Calculated properties

When the aqueous cleavage of the Si-N bond of Si(NHSiH3)2F-NHSiH3 (a cluster model of silicon nitride) by OH⁻ (3 further explicit waters, etchant at 1 mol/L, associative path) is calculated with PBE0-D3(BJ)/SMD//B3LYP-D4 (remark: this method missed its lab check; ωB97M-V's Si-N barriers are far below those from measured etch rates), the free energy of activation ΔG<sub>act</sub> (25 °C, max. rise from reactants or any prior minimum) is 57.2 kJ mol⁻¹ and the log10 k (Eyring, per bond, k in s⁻¹, 25 °C, 1 M etchant) is 2.8.
When the surface step with line direction [-12-10] on the (10-10) plane of elemental ruthenium (Ru) [P6<sub>3</sub>/mmc] (unreconstructed, one layer high) is calculated with LDA on rescaled PBEsol geometries (remark: the same calculation in r2SCAN+rVV10 missed its lab check), the E<sub>step</sub> per unit length (extrapolated to L → ∞ from terrace widths L = 8.5–16.9 Å) is 101.6 meV/Å.
We ran DFT-LDA on NaCl-type Ga<sub>0.75</sub>Sc<sub>0.25</sub>N with La substituting 8.33% of the cations (stress-free, one quasi-random Ga32Sc12La4N48 cell) (remark: the same calculation in r2SCAN+rVV10 missed its lab check) and found that its relative energy (wurtzite phase = 0) is 389.0 meV per formula unit.
When a complex of a vacant N site and H at an interstitial site (Va<sub>N</sub>–H<sub>i</sub>) in beta-trisilicon tetranitride [P6<sub>3</sub>/m] (charge +2, on the N site with 3 Si at 1.73 Å, atom: Si with 3 N at 1.66 Å, 2.4 Å from the defect) is calculated with HSE06 ΔSCF on r2SCAN geometries (remark: such values missed their lab check; the frozen core may make Si's shifts 10 to 20% too large), the Si 2p core-level shift relative to the perfect crystal is 1.87 eV.
When the reaction CHC* → CH* + C* on Si-terminated ZrSi2(021) (axes c < a < b) is calculated with rev-vdW-DF2 (remark: not checked against measurements), the Δ<sub>r</sub>E for separately adsorbed species is -0.70 eV.
We ran r2SCAN on r2SCAN+rVV10 geometries on an Al atom (bonded to 3 Cl, and to O of the surface) of intact adsorbed AlCl3 on α-quartz SiO2(0001) with 9.7 geminal silanols per nm² (coverage 0.70 per nm²) and found that its atoms-in-molecules (AIM) charge on Al in the ground state is 2.41 e, its Bader charge of Al with the core hole (hole charge included) is 2.65 e and its extra electrons in the adsorbate's Bader volumes with the core hole relative to the ground state (overestimate of charge transfer) is 0.13.
When one He atom in a-SiOCN containing 11 at.% H (Si<sub>40</sub>O<sub>40</sub>N<sub>18</sub>C<sub>10</sub>H<sub>14</sub> cell) is calculated with transition-state theory on r2SCAN+rVV10 (remark: not checked against measurements; the glass is a bond-switching model; uncertain by an order of magnitude or more; a real film may be far more permeable), the dilute-gas permeability at 25 °C (log10 of the value in mol/(m s Pa), median of 5 cells) is -17.2, the dilute-gas permeability at 200 °C (log10 of the value in mol/(m s Pa), median of 5 cells) is -15.7 and the dilute-gas permeability at 400 °C (log10 of the value in mol/(m s Pa), median of 5 cells) is -14.9.
We ran HISS + transition-state theory with a kT/h prefactor on a vacant O site near the interface of amorphous Al<sub>2</sub>O<sub>3</sub> on bixbyite-phase In<sub>2</sub>O<sub>3</sub>(001) (0.0 Å into the amorphous Al2O3 from interface 2, total charge +1, reaction: H in the O vacancy → the vacancy + H on a nearby anion) (remark: one path at one site in one model; not checked against measurements) and found that its log10 of the ZPE-corrected forward rate constant in s⁻¹ at 125 °C is -13.8 and its log10 of the ZPE-corrected forward rate constant in s⁻¹ at 400 °C is -2.7.
We ran RPBE on Cl substituting for Ni at the coincidence interface of Pnma NiSi(010) with Ta-terminated WC-type TaN(0001) (one solute atom per 1.42 nm², matched at 5:19 surface cells, rotated by 7.4°, TaN strained by 3.5% and -3%) (remark: not checked against measurements; an idealized interface, with no sites tried inside the TaN) and found that its energy of the solute at its most stable segregation site minus that on a substitutional site in bulk NiSi is -2.89 eV.
When the aqueous cleavage of the Si-O bond of Si(OSiH3)2F-OSiH3 (a cluster model of SiO2) by water (helped by F⁻) (3 further explicit waters, etchant at 1 mol/L, associative path) is calculated with ωB97M-V/SMD//B3LYP-D4 (remark: this method missed its lab check), the ΔG of the reactant complex vs. separated reactants (25 °C) is 17.7 kJ mol⁻¹, the Gibbs free energy of the first transition state (Si-O bond formation) relative to the separated reactants at 25 °C is 45.9 kJ mol⁻¹, the relative free energy ΔG of the adduct IM1 at 25 °C (separated reactants taken as zero) is 35.2 kJ mol⁻¹, the G<sub>rel</sub> of the 2nd TS (2 H transfers, T = 25 °C, zero at isolated reactants) is 48.0 kJ mol⁻¹, the free energy of intermediate 2 (an adduct) with respect to the isolated reactants at 25 °C is 34.5 kJ mol⁻¹ and the ΔG(TS3, Si–O cleavage + H transfer) vs. separated reactants at 25 °C is 45.3 kJ mol⁻¹.
We ran PBEsol + Landauer transport on Sn at the Σ5 (210)[001] symmetric tilt grain boundary in bcc Mo (substituting for Mo, 1.13 solute atoms per nm²) (remark: the same calculation in r2SCAN missed its lab check on pure metals' clean boundaries; may not be converged) and found that its Δγ<sub>GB</sub> (specific resistance change from the clean GB) is 0.043 fΩ m², its resistance-area product is 0.950 fΩ m², its mean reflection coefficient for electrons is 54.3 % and its Landauer conductance per unit area is 0.5719 ×10¹⁵ S/m².
When perovskite-type SrTiO<sub>3</sub> co-doped on the Ti sublattice with 1 Ga and 1 Ta per 4 formula units (lowest arrangement found, stress-free, space group P4, pseudocubic axes a ≤ b ≤ c) is calculated with DFT (PBEsol) (remark: not checked against measurements; functionals disagree on whether it's polar; omits the quantum motion that keeps real SrTiO3 non-polar; includes local shifts around the defects), the mean Ti polar displacement ⟨u<sub>a</sub>⟩ is 0.000 Å, the b component of the average Ti polar displacement is 0.000 Å and the average polar displacement of Ti along c is 0.069 Å.